First-principles data

a Si dangling bond (backed by two Si and one O) near the interface of SiO2 on Si0.75Ge0.25(001) strained to Si, 0.7 Å into the Si0.75Ge0.25 from interface 2, total charge +1, reaction: Si-H → bare Si + H on a nearby anion by HSE06 (remark: one path at one site in one model; this method missed its lab check) => saddle-point energy vs. neutral passivated site plus a hole at E$_V$ of Si$_{0.75}$Ge$_{0.25}$ 1.95 eV, energy of the final state relative to the neutral passivated site alone and a hole at the valence-band edge of Si$_{0.75}$Ge$_{0.25}$ 1.92 eV